DFT results

- amorphous In-Ga-Zn oxide (In:Ga:Zn = 10:1:1), In atom (bonded to 6 O; 3.75 Å from the defect) at an O vacancy (charge 0; the missing O was bonded to 4 In; nearest metals In at 1.7 Å, In at 2.0 Å, In at 2.5 Å, In at 2.9 Å and Zn at 3.7 Å): r2SCAN (remark: such values missed their lab check, which had only other elements; a learned potential made the glass) ¹¹⁵In quadrupolar coupling constant C_Q 247 MHz, electric-field-gradient (EFG) asymmetry η 0.48
- amorphous In-Ga oxide (In:Ga = 2:1), In atom (bonded to 4 O and 1 H; to 6 O without the defect; 2.01 Å from the defect) at an O vacancy with one H 4.4 Å away (charge +1; as H on metal; the missing O was bonded to 1 In and 2 Ga; the metals nearest to the vacant site are Ga at 2.1 Å, Ga at 2.5 Å, In at 2.7 Å, In at 3.1 Å and Ga at 3.2 Å): LAK on r²SCAN geometries (remark: such values missed their lab check, which had only other elements; a learned potential made the glass; the sign means little, as η is near 1) ¹¹⁵In quadrupolar coupling constant C_Q 265 MHz
- amorphous In-Zn-O with In:Zn = 2:1, In atom (bonded to 5 O and 1 H; to 6 O without the defect; 2.00 Å from the defect) at an O vacancy holding one H (charge -1; as H on metal; the missing O was bonded to 3 In; nearest metals In at 1.9 Å, In at 2.0 Å, In at 2.7 Å, Zn at 3.0 Å and Zn at 3.1 Å): LAK on r²SCAN geometries (remark: such values missed their lab check, which had only other elements; a learned potential made the glass; it may ionize in a larger cell; metals trap two of the electrons, and in HSE06 such forms are almost never as stable as charge +1) ¹¹⁵In quadrupolar coupling constant C_Q -224 MHz
- non-crystalline In2O3, In atom (bonded to 6 O; 3.50 Å from the defect) at interstitial H (charge +1; as a hydroxyl; nearest metals In at 2.4 Å, In at 2.4 Å, In at 2.5 Å, In at 2.7 Å and In at 3.5 Å): HSE06 on r²SCAN geometries (remark: such values missed their lab check, which had only other elements; a learned potential made the glass; the structure isn't a minimum in HSE06) ¹¹⁵In quadrupolar coupling constant C_Q -108 MHz
- a-In–Ga–Zn–O with cation ratio In:Ga:Zn = 3:1:1, In atom (bonded to 6 O; 3.47 Å from the defect) at an O vacancy (charge 0; the missing O was bonded to 1 In and 2 Ga; nearest metals In at 1.4 Å, Ga at 1.8 Å, Ga at 2.3 Å, In at 3.5 Å and In at 3.5 Å): HSE06 on r²SCAN geometries (remark: such values missed their lab check, which had only other elements; a learned potential made the glass; it may ionize in a larger cell) ¹¹⁵In quadrupolar coupling constant C_Q 128 MHz
- a-In–Ga–Zn–O with cation ratio In:Ga:Zn = 2:3:1, In atom (with a share of the trapped electrons; neighbours O at 2.08, 2.11 and 2.18 Å; nearest metal Ga at 2.71 Å; 1.66 Å from the defect) at an O vacancy (charge 0; the missing O was bonded to 2 In and 1 Ga; nearest metals Ga at 1.5 Å, In at 1.7 Å, In at 2.5 Å, Ga at 2.8 Å and Zn at 3.1 Å): LAK on r²SCAN geometries (remark: such values missed their lab check, which had only other elements; a learned potential made the glass) ¹¹⁵In quadrupolar coupling constant C_Q -390 MHz, electric-field-gradient (EFG) asymmetry η 0.33
- amorphous In-Zn-O with In:Zn = 5:1, In atom (bonded to 6 O; 2.93 Å from the defect) at interstitial H (charge -1; as a hydroxyl; nearest metals In at 2.4 Å, Zn at 2.5 Å, In at 2.7 Å, In at 2.9 Å and In at 2.9 Å): HSE06 on r²SCAN geometries (remark: such values missed their lab check, which had only other elements; a learned potential made the glass; it may ionize in a larger cell; metals trap two of the electrons, and in HSE06 such forms are almost never as stable as charge +1) ¹¹⁵In quadrupolar coupling constant C_Q 375 MHz